Mo4S10Se7Te3Ti3Zr3 [P3, no. 143], (0001) facet / r2SCAN+rVV10 / surface energy 0.14 J/m²
Ca2MgTe3 [Cmc21, no. 36], (338) facet / r2SCAN+rVV10 / surface energy 0.62 J/m²